Simulation summary

[DFT (r2SCAN)] Co7NiSi16 in No. 225, P at an interstitial site: net cell magnetic moment change ΔM for one added P atom = 0.00 μB